DFT results

formula & symmetry & case & theory & remark & mean rate of pure mass-difference scattering of phonons by defects at 1 THz [ns⁻¹] & mean rate of pure mass-difference scattering of phonons by defects at 1.5 THz [ns⁻¹] & mean rate of pure mass-difference scattering of phonons by defects at 2 THz [ns⁻¹] & mean rate of pure mass-difference scattering of phonons by defects at 3 THz [ns⁻¹] & mean rate of pure mass-difference scattering of phonons by defects at 4 THz [ns⁻¹] & mean rate of pure mass-difference scattering of phonons by defects at 6 THz [ns⁻¹] \\
\hline
diamond cubic Si & Fd-3m & W at a substitutional site (W_Si), q = -1, 1 unpaired spin, defect density 1e20 cm⁻³, without phonon-carrier scattering & HSE06 (partly with r2SCAN force constants) + T-matrix and Boltzmann transport & the same calculation in r2SCAN missed its lab check on dopants that give free carriers; leaves out scattering by the defect's spin or reorientation; from a small supercell, whose images affect the defect strongly; the force constants are rough & 1.1 & 9.3 & 94 & 180 & 77 & 72 \\